Calculated properties

thermal-mode ALD of CoSi2, step 1 CoH(PF3)4, step 2 Si2H6, on the CoSi2(110) growth surface with both Co and Si in the terminating layer, doses: 10 Pa for 2 s then 100 Pa for 10 s, with 5 s purges
functional: a mean-field microkinetic model on rev-vdW-DF2 (worse than guessing on published processes)
remark: this model missed its lab check; growth from the precursor alone may be false; some by-products' volatility is assumed; no growth of CoSi2; that may be false, as this functional puts deposition too far uphill
net Co growth per cycle (200 °C): 0.00 atoms/nm²
net Si growth per cycle (200 °C): 0.0056 atoms/nm²
net Co growth per cycle (300 °C): 0.0069 atoms/nm²
net Si growth per cycle (300 °C): 0.014 atoms/nm²
net Co growth per cycle (400 °C): 0.015 atoms/nm²
net Si growth per cycle (400 °C): 0.030 atoms/nm²